Calculated properties

Q: What does r²SCAN+rVV10 on rev-vdW-DF2 geometries give for an ordered monolayer of the amine C18H39N (R-NH2 → RNH2*, R = octadecyl) on clean GaN(10-10) surface (4.06 molecules per nm², 2 per cell) (remark: this kind of calculation missed its lab check; such changes were mostly too negative; protons moved, so the layer isn't quite the equation's product)?
A: The work function shift relative to the uncoated surface, from the vacuum potential step in the absence of band bending is -1.64 eV.

Q: What does transition-state theory with Eckart tunneling on ωB97M-V//ωB97X-D3(BJ) give for the homogeneous gas-phase protolytic reaction between Nb(OH)Cl4 and H2O producing Nb(OH)2Cl3 and HCl (remark: this method missed its lab check on rates)?
A: The log₁₀[k∞(100 °C)/(cm³ molec⁻¹ s⁻¹)] is -14.7, the log₁₀[k∞(200 °C)/(cm³ molec⁻¹ s⁻¹)] is -14.5, the log₁₀[k∞(300 °C)/(cm³ molec⁻¹ s⁻¹)] is -14.3 and the log₁₀[k∞(400 °C)/(cm³ molec⁻¹ s⁻¹)] is -14.1.

Q: What does r²SCAN+rVV10 give for Ni/Cu(100) (single adatom, 3% biaxial tensile strain)?
A: The shortest interatomic distance to Cu at the equilibrium adsorption site (lowest in energy) is 2.34 Å, the adatom height at the lowest-energy site, relative to the outermost atom of the clean surface is 1.38 Å, the Bader charge at the preferred adsorption site is -0.01 e and the magnitude of the Hirshfeld atomic spin population N↑ − N↓ of the adatom at the minimum-energy site is 0.92 μB.

Task: estimate the RPBE on r²SCAN geometries result for interstitial Nb (Nb_i) diffusion in tantalum disilicide in P6_222, no. 180 (remark: not checked against measurements).
Answer: energy barrier for migration parallel to [001] 0.91 eV, activation energy for migration in three dimensions 1.04 eV and formation energy of the highest transition state for Nb migration, referenced to bulk Nb 6.05 eV